Compound & Symmetry & Method & Slope of ln(magnetic moment) vs. ln(volume) & B [GPa] \\
\hline
La12Ni6O25 & C222 & r²SCAN+U & 0.27 & 146 \\
trimanganese silicide & Fm-3m & r2SCAN meta-GGA & 1.64 & 197 \\
Y2MnNi4P3 & P-4m2 & r2SCAN meta-GGA & 0.50 & 146 \\
SrNiTiS3 & P21/m & r2SCAN meta-GGA & 5.74 & 71.9 \\